Compound	System	Theory	Remark	Result
gaseous BH3(NHMe2)	name: (dimethylamine)trihydridoboron	G0W0@ωB97X-D3(BJ)//ωB97X-D3(BJ)	not checked against measurements	vertical ionization energy from occupied level 9 (counted from the HOMO, degenerate levels as one) 22.4 eV; vertical ionization energy from occupied level 10 (counted from the HOMO, degenerate levels as one) 24.2 eV; vertical ionization energy from occupied level 11 (counted from the HOMO, degenerate levels as one) 30.1 eV
gaseous BHEt2	name: diethylborane	G0W0@ωB97X-D3(BJ)//ωB97X-D3(BJ)	not checked against measurements	vertical ionization energy from occupied level 9 (counted from the HOMO, degenerate levels as one) 20.3 eV; vertical ionization energy from occupied level 10 (counted from the HOMO, degenerate levels as one) 20.8 eV; vertical ionization energy from occupied level 11 (counted from the HOMO, degenerate levels as one) 24.1 eV
gaseous As(CF3)3	name: tris(trifluoromethyl)arsine	G0W0@ωB97X-D3(BJ)//ωB97X-D3(BJ)	not checked against measurements	vertical ionization energy from occupied level 9 (counted from the HOMO, degenerate levels as one) 20.8 eV; vertical ionization energy from occupied level 10 (counted from the HOMO, degenerate levels as one) 22.5 eV; vertical ionization energy from occupied level 11 (counted from the HOMO, degenerate levels as one) 24.0 eV; vertical ionization energy from occupied level 12 (counted from the HOMO, degenerate levels as one) 24.8 eV; vertical ionization energy from occupied level 13 (counted from the HOMO, degenerate levels as one) 38.7 eV